First-principles data

We ran LAK + Boltzmann transport with a constant mean free path on β-ditantalum hydride (r2SCAN-relaxed structure, a < b < c) (remark: the same calculation in r2SCAN missed its lab check) and found that its weak-field ordinary Hall coefficient at 295 K with the magnetic field along the a axis is 2.69 ×10⁻¹⁰ m³/C, its ordinary R<sub>H</sub> at 295 K (H ∥ b, low-field limit, negative if electron-like) is 1.54 ×10⁻¹⁰ m³/C, its weak-field ordinary Hall constant at 295 K for a c-axis field (positive if hole-like) is 0.841 ×10⁻¹⁰ m³/C and its directionally averaged low-field Hall coefficient R<sub>0</sub> at T = 295 K is 1.69 ×10⁻¹⁰ m³/C.
We ran r2SCAN meta-GGA on an In atom (with a share of the trapped electrons; neighbours O at 2.10, 2.13, 2.31 and 2.34 Å; nearest metal Zn at 2.85 Å; 2.83 Å from the defect) at interstitial H (charge -1; as a hydroxyl; nearest metals Zn at 2.5 Å, Ga at 2.6 Å, Zn at 2.6 Å, Ga at 2.8 Å and In at 2.8 Å) in amorphous InGaZnO<sub>4</sub> quenched at 270 K/ps (remark: such values missed their lab check, which had only other elements; a learned potential made the glass; it may ionize in a larger cell; metals trap two of the electrons, and in HSE06 such forms are almost never as stable as charge +1) and found that its C_Q(¹¹⁵In) is -250 MHz and its EFG asymmetry parameter η is 0.38.
When the [MnF<sub>2</sub>(OH)(H<sub>2</sub>O)]⁻ anion in water (distorted tetrahedral, sextet) is calculated with ωB97M-V/SMD//B3LYP-D4 with no outer waters, the Mn–F Wiberg BO is 0.27, the Wiberg index W_Mn–OH is 0.34 and the Wiberg bond index between manganese and the aqua ligand is 0.14.
We ran B3LYP-D4/C-PCM with no outer waters on [In(C<sub>2</sub>H<sub>4</sub>N<sub>4</sub>)(OH)(H<sub>2</sub>O)<sub>4</sub>]²⁺(aq) (octahedral, singlet, ligand bound by 1 ring N, protonated at ring N; ligand, in any protonation state: 3-amino-1,2,4-triazole) and found that its distance from the In center to the ligand's coordinated ring nitrogen is 2.196 Å, its In–O<sub>OH</sub> distance is 2.064 Å, its shortest In–O(aqua) bond length is 2.254 Å and its max. indium–water bond length r(In–O<sub>w</sub>) is 2.266 Å.
We ran optB86b-vdW on r²SCAN geometries on Ta incorporated on the Hf sublattice in HfN (hafnium nitride) (space group Fm-3m) (chemical potentials bounded by the elemental phases or spontaneous vacancy formation, competing compounds not considered) (remark: not checked against measurements) and found that its E<sub>sol</sub>(Ta), Hf-rich, μ_Ta = E<sub>bulk</sub>(Ta) is 1.31 eV and its E<sub>sol</sub>(Ta), N-rich, μ_Ta = E<sub>bulk</sub>(Ta) is -0.35 eV.
When a Ga dangling bond (backed by three N) near the interface of Si3N4 on GaN(1-100) (0.7 Å into the GaN from interface 1, total charge 0, reaction: Ga• + H2 → Ga-H + H) is calculated with r2SCAN meta-GGA (remark: one path at one site in one model; not checked against measurements), the ΔE<sub>IS</sub> vs. DB⁰ + H<sub>2</sub>(g) is 0.56 eV and the reaction energy at infinite separation of reactants and products is 1.63 eV.
We ran r²SCAN+rVV10//rev-vdW-DF2 on the surface reaction CH<sub>3</sub>NH<sub>2</sub>(a) → CH<sub>3</sub>(a) + NH<sub>2</sub>(a) on ZrSi<sub>2</sub>(021) terminated by Si (cell with c < a < b) (remark: the same calculation in rev-vdW-DF2 missed its lab check) and found that its activation energy from the adsorbed reactant is 1.35 eV and its E<sub>TS</sub> relative to the gas-phase reactant is 0.22 eV.
We ran r²SCAN+rVV10//rev-vdW-DF2 on SiH3N(CH3)2 adsorbed on Si-terminated IrSi(011) (axes b < a < c) precovered with 3.8 PF3 per nm² (1.57 nm² cell) (remark: the same calculation in rev-vdW-DF2 missed its lab check on clean surfaces) and found that its ΔE<sub>ads</sub> (negative for stable adsorption) is -0.92 eV.
We ran optB88-vdW//r²SCAN+rVV10 on an inhibitor layer of trichloro(propyl)silane (bound by Si(nPr)Cl3 → SiC3H7Cl2* + Cl*) on bare Cu(111) (1.48 nm² cell) (remark: r2SCAN+rVV10 missed its lab check on layers' densities and losses) and found that its ΔE per molecule added, θ = 0 → 0.7 nm⁻² is -1.06 eV, its ΔE per molecule added, θ = 0.7 → 1.3 nm⁻² is -1.26 eV, its ΔE per molecule added, θ = 1.3 → 2 nm⁻² is -1.27 eV and its ΔE per molecule added, θ = 2 → 2.7 nm⁻² is -0.12 eV.
We ran r2SCAN meta-GGA on oxygen impurity at the CSL Σ9 (221)[1-10] symmetric tilt boundary in fcc iridium (Γ = 1/0.89 atoms/nm²) (remark: not checked against measurements) and found that its solute energy at the fracture surface, left in place after cleavage, relative to substitutional solution in bulk Ir (negative = segregates) is -3.57 eV.
We ran r²SCAN with a full core hole on an O atom (neighbours In at 2.07 Å (which has 6 O), In at 2.23 Å (6 O), In at 2.34 Å (6 O), In at 2.60 Å (6 O)) in amorphous In-Ga oxide (In:Ga = 3:1) (defect-free, quenched sample 2, 1 eV broadening, energy scale calibrated to ZnO's measured peak) (remark: such values missed their lab check; a learned potential made the glass) and found that its O K-edge absorption onset at a cross section of 0.25 Mb is 530.75 eV, its center of gravity of the O K-edge absorption from 528 to 548 eV is 537.82 eV, its O K-edge XANES peak energy (peak 1 of 2) is 532.3 eV and its position of the 2nd of 2 oxygen K-edge absorption peaks is 538.2 eV.
We ran r²SCAN+rVV10 on aminated monoclinic HfO2(001), with 3.8 bridging NH2 and 3.8 bridging OH per nm², after adsorbing 5.7 HCl per nm² (1.05 nm² cell) (remark: a rebuilt layer, which a real surface needn't reach; the starting surface has a lower form) and found that its ⟨q<sub>Bader</sub>⟩ before modification, surface N sites taking up 1 added H is -1.33 e, its mean atoms-in-molecules (AIM) Bader charge after the modification for surface N having 1 added H in its coordination shell is -1.16 e, its pre-modification average N–Hf back-bond distance (bonds that remain unbroken) at surface N sites that bind 1 added H is 2.200 Å and its final mean length of surviving N–Hf back bonds at surface N coordinated by 1 added H is 2.354 Å.